Calculated properties

Calculations on hexagonal Fe3 Ir2 Y1 in P6/mmm with r2SCAN meta-GGA yield a formation energy per atom of -0.28 eV per atom.
Calculations on Y2GeTe4 in R-3m with r²SCAN+rVV10 yield a formation energy per atom of -1.13 eV per atom.
With r²SCAN+rVV10, we obtain for rhombohedral As1 Sb1 in R-3m a volumetric mass density of 6.27 g/cm^3, an E_coh of 2.93 eV per atom and a Fermi-level density of states of 0.067 per eV per atom. In the lab, As1 Sb1 (allemontite, R-3m) shows a density of 6 g/cm³.
With r2SCAN meta-GGA, we obtain for orthorhombic Co1 Fe5 Sn2 in Amm2 a largest atomic magnetic moment of 2.79 μ_B, a net magnetization of 1.56 T, an absolute DOS spin polarization at E_F of 12 % and an energy by which FM order is favored over the best competing order of 42 meV per magnetic atom.